Computed values

| formula | space group | case | method | result |
|---|---|---|---|---|
| rhombohedral Al$_4$IrCo$_2$ | #166 | 193Ir Mössbauer effect | r²SCAN | ΔE$_Q$(Ir) 0.31 mm/s; principal component of the electric field gradient at the iridium site 1.99 ×10²¹ V/m²; Ir-site field-gradient asymmetry parameter 0.06 |
| CaLaIrGe2 | C2/m | - | r²SCAN | La-site field-gradient asymmetry parameter 0.67 |